- ZnNi2O4 (Fd-3m), no spin: PBE (remark: doubtful) density of states within about 0.4 eV of the Fermi energy 0.834 states/eV per atom
- ordered Ga0.5Al0.5P (No. 156): MACE-MPA-0 (machine-learned potential) average volume per atom 20.9 Å3/atom
- wurtzite InN (No. 186), +3% biaxial strain in (0001), no Poisson relaxation: MACE-MPA-0 (machine-learned potential) minimum optical phonon frequency ω_min at the Γ point (imaginary modes negative) 93.49 cm^-1
- ordered Si0.5Ge0.5 (No. 156), at 1 gigapascals: GW (G0W0@PBEsol) theoretical lowest direct bandgap 1.484 eV